r²SCAN predicts that Rh₂Fe₄ThY₂Ge₂Si₄ [I4/mmm] has a density of 7.31 g cm⁻³, an E_coh of 5.40 eV atom⁻¹ and an electronic density of states at the Fermi level N(E_F) of 0.349 per eV per atom.

HSE06 predicts that K₈SrCdW₄ReO₂₄As [P1] has an average volume per atom of 19 Å^3/atom.

AMSET (on r²SCAN's bands) gives TiPb₉O₁₁ [P4] an electron mobility in the cell of 77.6 cm² V⁻¹ s⁻¹ and a hole drift mobility in the PV cell of 6.0 cm² V⁻¹ s⁻¹.

r²SCAN predicts that RuMg [P6₃/mmc] has a heat of formation of 0.2 eV atom⁻¹.